At the HSE06 hybrid DFT level, TlPrHgTe3 in Cmcm, No. 63 (remark: 4f levels left out) shows a calculated E_g^dir of 1.74 eV.
At the r2SCAN meta-GGA level, Ti3B4C in P63/mmc, No. 194 shows a shear modulus μ of 244.3 GPa and an elastic modulus of 557 GPa.
According to r²SCAN+U, LiMnO2 in I41/a has a density ρ of 4.24 g/cm³ and an energy relative to competing phases of 37 meV/atom. As measured, LiMnO2 (orthorhombic, Pmmn) has a density of 4.2 g/cm³.
At the r2SCAN meta-GGA level, Li3GdRh5B in P2/m, No. 10 shows an atomic volume of 13.8 A^3/atom.
At the HSE06 hybrid DFT level, Ra2BaPoO6 in C2/m, No. 12 shows an atomic volume of 18.5 A^3/atom.
According to GGA-PBE, K4PdSn4 in P42/n, No. 86 has a magnetic moment per atom of 0.00 Bohr magnetons per atom.
At the GGA-PBE level, MgAu4 in I4/m, No. 87 shows a density ρ of 15.11 g/cm³, an energy relative to competing phases of 0 meV/atom, an E_coh of 3.07 eV atom⁻¹ and a Fermi-level density of states of 0.29 per eV per atom.
According to r2SCAN meta-GGA, ZrAg in Cmcm, No. 63 has a calculated bandgap of 0.00 eV.